Calculated properties

crystal  space group  system  theory  remark  result
monoclinic HfO2  P21/c  C on O's site next to Nb on Hf's site, charge 0, spin 1/2, on the O site with 4 Hf at a mean 2.20 Å, about C1 symmetry, nucleus: Hf with 6 O at 2.03 to 2.25 Å and 1 C at 2.37 Å, 2.37 Å from the atom with the most spin  r²SCAN on HSE06 geometries  this charge is never the stable one  spin density integrated over the atom's Voronoi cell 0.065 electrons
hydroxylated α-cristobalite SiO2(101) (single silanols, 4.9 OH/nm²)  -  band of the symmetric Hf-O stretch of O bonded to C and Hf (mixed with the O-C stretch of CH3 bonded to O; one mode per cell) at the reacting site after the step O-Hf(OMe)3* + H2O → O-Hf(OH)(OMe)2* + MeOH (earlier: Hf(OMe)4 monomer binds at O-H and loses OMe as MeOH), 1.6 nm² cell  r²SCAN+rVV10  such values missed their lab check in r2SCAN+rVV10; the product may have lower forms; less sure, as it couples to atoms that were held  wave number (harmonic) 507 cm-1; harmonic band position after H → D exchange 477 cm-1